crystal, theory, E_a from the adsorbed reactant [eV]
dissociation of adsorbed cyclo[C(CC)CHCH(O)CHCHCH] into cyclo[C(CC)CCH(O)CHCHCH]* and H* on Mo(111), RPBE//rev-vdW-DF2, 0.69
bond scission of adsorbed CH3CO that gives CH3C* and O* on ruthenium (10-15), RPBE//rev-vdW-DF2, 0.78